Computed values

* PdCu3 on ZnO(000-1): r²SCAN with HSE06 band edges (remark: this method failed its lab check) Schottky barrier Φ_n 0.39 eV, Schottky barrier Φ_p 2.11 eV